First-principles data

Ni2InGeO6 (P1) by r2SCAN+U -> average Bader volume of Ni 8.2 Å3, average Bader volume of In 11.4 Å3, average Bader volume of Ge 6.4 Å3, average Bader volume of O 11.3 Å3
C₂₆H₃₀N₂NiO₄P₂S₄ (P1̄) by r2SCAN+rVV10 -> average Bader volume of S 30.4 Å3
CrMnGaN (P-3m1) by DFT-r2SCAN -> average Bader volume of Cr 10.0 Å3, average Bader volume of Mn 10.1 Å3, average Bader volume of Ga 16.9 Å3, average Bader volume of N 9.8 Å3
MgSc2S4 (Fd-3m) by DFT-r2SCAN -> average Bader volume of Mg 6.5 Å3, average Bader volume of Sc 10.1 Å3, average Bader volume of S 31.2 Å3
SrLaRh₄ (F4̄3m) by DFT-r2SCAN -> average Bader volume of Sr 16.0 Å3, average Bader volume of La 20.1 Å3, average Bader volume of Rh 19.2 Å3
Ce6Mg23C (Fm-3m) by DFT-r2SCAN -> average Bader volume of Ce 28.0 Å3, average Bader volume of Mg 24.5 Å3, average Bader volume of C 18.8 Å3
SrMoF₇ (P2₁) by r2SCAN+U -> average Bader volume of Sr 16.3 Å3, average Bader volume of Mo 8.9 Å3, average Bader volume of F 13.0 Å3
melilite-type Ba₂FeGe₂O₇ by r2SCAN+U -> average Bader volume of Ba 25.2 Å3, average Bader volume of Fe 12.9 Å3, average Bader volume of Ge 8.4 Å3, average Bader volume of O 16.9 Å3
BaFeF₄ (Cmc2₁) by r2SCAN+U -> average Bader volume of Ba 23.6 Å3, average Bader volume of Fe 9.7 Å3, average Bader volume of F 14.6 Å3
V₄FeGaC₂ (P6̄m2) by DFT-r2SCAN -> average Bader volume of V 9.5 Å3, average Bader volume of Fe 16.0 Å3, average Bader volume of Ga 17.4 Å3, average Bader volume of C 10.4 Å3
Li₂MgSnCl₆ (R3) by DFT-r2SCAN -> average Bader volume of Li 3.8 Å3, average Bader volume of Mg 5.7 Å3, average Bader volume of Sn 22.3 Å3, average Bader volume of Cl 31.3 Å3
Mg₁₄CuBi (P6̄m2) by DFT-r2SCAN -> average Bader volume of Mg 13.0 Å3, average Bader volume of Cu 43.8 Å3, average Bader volume of Bi 51.5 Å3
CsV₃[BP₂O₈(OH)₂]₂·2H₂O (C2/m) by r2SCAN+U -> average Bader volume of Cs 38.8 Å3, average Bader volume of V 8.0 Å3, average Bader volume of H 1.6 Å3, average Bader volume of B 1.1 Å3, average Bader volume of P 2.8 Å3, average Bader volume of O 14.9 Å3
Cd₂CP₂O₆Cl₂·5H₂O (P1̄) by r2SCAN+rVV10 -> average Bader volume of Cd 14.9 Å3, average Bader volume of H 1.8 Å3, average Bader volume of C 9.3 Å3, average Bader volume of P 3.4 Å3, average Bader volume of O 16.8 Å3, average Bader volume of Cl 26.5 Å3
K8ZnTl10 (P4/nnc) by DFT-r2SCAN -> average Bader volume of K 27.9 Å3, average Bader volume of Zn 15.7 Å3, average Bader volume of Tl 48.1 Å3
Mg₁₂Zn₆Ga (R3̄) by DFT-r2SCAN -> average Bader volume of Mg 8.3 Å3, average Bader volume of Zn 34.7 Å3, average Bader volume of Ga 48.5 Å3
C₁₂H₂₄INaO₆ (R3̄) by r2SCAN+rVV10 -> average Bader volume of Na 7.9 Å3, average Bader volume of H 6.7 Å3, average Bader volume of C 7.4 Å3, average Bader volume of O 12.9 Å3, average Bader volume of I 63.6 Å3
AgInBi (F4̄3m) by r2SCAN+rVV10 -> average Bader volume of Ag 21.6 Å3, average Bader volume of In 25.3 Å3, average Bader volume of Bi 32.2 Å3
Th₂N₂Po (I4/mmm) by DFT-r2SCAN -> average Bader volume of Th 21.2 Å3, average Bader volume of N 14.3 Å3, average Bader volume of Po 43.4 Å3
Mg₈Ir₂Pt (Immm) by DFT-r2SCAN -> average Bader volume of Mg 6.4 Å3, average Bader volume of Ir 47.9 Å3, average Bader volume of Pt 46.5 Å3
EuRh2Ge2 (I4/mmm) by DFT-r2SCAN -> average Bader volume of Eu 18.8 Å3, average Bader volume of Rh 18.9 Å3, average Bader volume of Ge 17.5 Å3
Ca₂NiSn₃ (Cm) by DFT-r2SCAN -> average Bader volume of Ca 15.0 Å3, average Bader volume of Ni 20.1 Å3, average Bader volume of Sn 32.1 Å3
Bi₅Se₅S₂ (C2/m) by r2SCAN+rVV10 -> average Bader volume of Bi 24.5 Å3, average Bader volume of Se 31.2 Å3, average Bader volume of S 28.5 Å3
Sc₃ZrZn₄ (P4/mmm) by DFT-r2SCAN -> average Bader volume of Sc 12.2 Å3, average Bader volume of Zr 17.4 Å3, average Bader volume of Zn 23.4 Å3